Calculated properties

Ba2O12Pt3Rh (R-3m, rhombohedral) by r2SCAN -> first-neighbor distance r(Rh–O) 1.93 angstrom, first-neighbor distance r(Pt–O) 1.96 angstrom, first-neighbor distance r(Ba–O) 2.87 angstrom
Ca6MgSr3 (P2_1/m, monoclinic) by r2SCAN -> first-neighbor distance r(Ca–Mg) 3.42 angstrom, nearest-neighbour Ca–Ca distance 3.70 angstrom, first-neighbor distance r(Sr–Ca) 3.91 angstrom